r2SCAN+rVV10 predicts that PhSH adsorbed on amorphous SiO2 with 4.1 F per nm² (coverage 0.69 per nm², intact) (remark: one small patch, and a learned potential made the glass; the surface is metastable, as it has a lower form) has an adsorption-induced deformation energy of the surface of 0.03 eV, an energy cost of distorting the adsorbate from its free geometry to its adsorbed geometry of 0.00 eV, an interaction energy between the deformed adsorbate and the deformed surface of -0.72 eV and an Ec^nl contribution to E_ads of -0.49 eV.